Calculated properties

- CdCl2-type cobalt chloride (R-3m, #166), isolated sheet, 1 layer: LDA magnetic moment 1.0 μB per atom
- calcium manganese phosphide CaMn₂P₂ (P-3m1, #164), (11-20) surface plane, 7.5 Å film: PBEsol magnetic moment 0.8 μB per atom
- L12 MnPt₃(111) surface, 6.7 Å film: PBEsol magnetic moment 1.1 μB per atom
- L10 NiFe (P4/mmm): WC magnetic moment 1.6 μB per atom; vs experiment: Fe0.5Ni0.5 (alloy, Fm-3m): saturation moment per atom = 1.56 μB (single crystal, 300 K, disordered, volume magnetization)
- Co-Fe compound CoFe (P2₁/m, #11): PBEsol magnetic moment 2.2 μB per atom; vs experiment: CoFe (Pm-3m): saturation moment per atom = 2.42 μB (ordered alloy)
- PdNi4 (C2/m), (001) surface, 10.6 Å film: PBEsol magnetic moment 0.6 μB per atom
- Co-Pd compound CoPd, (001)-cut slab, about 9 Å thick ({311} on the underlying cubic axes): PBE magnetic moment 1.1 μB per atom
- titanium tantalum oxide TiTaO₄ (Cmmm, #65), (010) surface plane, 10.1 Å film: PBEsol magnetic moment 0.1 μB per atom
- vanadium tin sulfide VSnS₄ (P2/m, #10), isolated sheet, 1 layer: r2SCAN magnetic moment 0.2 μB per atom
- VCr₂SeSTe₄, isolated sheet: PBEsol (remark: not the ground state) magnetic moment 0.5 μB per atom
- molysite (FeCl3) (R-3), sheet, 1 layer: LDA (remark: not the ground state) magnetic moment 1.2 μB per atom
- manganese ditelluride (MnTe₂) (Pa-3, #205), (001) surface plane, 12.6 Å film: PBEsol magnetic moment 0.7 μB per atom
- CaMnSi (P4/nmm), (100) surface, 9.7 Å film: PBE magnetic moment 0.7 μB per atom
- Co-Ni-Al compound CoNiAl₂ (P4/mmm, #123), (110) surface plane, 8.2 Å film: PBE magnetic moment 0.1 μB per atom
- manganese phosphide (MnP) (Pnma, #62), (100) surface plane, 7.7 Å film: RPBE magnetic moment 0.9 μB per atom
- dicobalt boride (Co₂B), (101)-cut slab, about 8 Å thick, with C for the outermost B: PBEsol magnetic moment 0.6 μB per atom
- Mn-Fe compound MnFe₂ (Fmmm, #69), (001) surface plane, 12.1 Å film: PBE magnetic moment 1.8 μB per atom
- Fe-Co compound FeCo₂ (P-6m2, #187), (11-20) surface plane, 6.1 Å film: r2SCAN magnetic moment 2.2 μB per atom
- titanium chromium nitride Ti₃Cr₂N₅ (C2/m, #12): r2SCAN magnetic moment 0.4 μB per atom
- trimanganese silicide (Mn₃Si) (Fm-3m, #225): PBEsol (remark: doubtful) magnetic moment 0.3 μB per atom
- calcium titanium manganese oxide Ca₂Ti₂MnO₈ (C2/m, #12), (110) surface plane, 15.6 Å film: optB88-vdW magnetic moment 0.2 μB per atom
- hcp nickel (P6₃/mmc, #194): PBEsol magnetic moment 0.6 μB per atom; vs experiment: Ni (Fm-3m): saturation moment per atom = 0.6 μB (bulk)
- iron monoantimonide (FeSb) (P6₃/mmc, #194), (11-20) surface plane, 6.0 Å film: PBEsol magnetic moment 1.1 μB per atom
- Co-Ga-Sn compound Co₂GaSn (P4/mmm, #123), (110) surface plane, 6.4 Å film: PBE magnetic moment 0.2 μB per atom